{"compound": "hexagonal Ta2BaO6", "space_group": "P63/mcm, no. 193", "method": "r2SCAN, of the electrons alone, at long wavelengths", "birefringence Δn": 0.235, "refractive index n": 1.925}
{"compound": "La2NiP", "space_group": "Cmcm", "method": "DFT (LDA)", "bulk elastic modulus [GPa]": 61}
{"compound": "Zr3Cu2P4", "space_group": "R-3m", "method": "DFT-r2SCAN", "total magnetic moment per atom [μB per atom]": 0.00}
{"compound": "cubic HfCo2Ge", "space_group": "Fm-3m, no. 225", "method": "DFT-r2SCAN", "formation enthalpy [eV per atom]": -0.45}
{"compound": "ScTaC2", "space_group": "I41/amd", "method": "DFT-r2SCAN", "bulk elastic modulus [GPa]": 250}
{"compound": "BeSi2C3", "space_group": "P63/mmc", "method": "DFT-r2SCAN", "volume [A^3/atom]": 9.2}
{"compound": "rhombohedral In13Bi2Se21", "space_group": "R-3, no. 148", "method": "DFT-r2SCAN", "ρ_calc [g/cm^3]": 5.46, "E_hull (compound itself excluded from the hull) [meV atom⁻¹]": 49, "cohesive energy [eV per atom]": 3.08, "electronic DOS g(E_F) [per eV per atom]": 0.17}
{"compound": "Dy2S3", "space_group": "Pnma", "method": "DD-r2SCANH", "remark": "4f levels left out", "DD-r2SCANH minimum direct gap minus fundamental gap [eV]": 0.04}